WC predicts that trigonal Al2AgAu2Mg (space group P-3m1, No. 164) has an average DOS within approximately ±0.2 eV of the Fermi level of 0.256 states/eV per atom.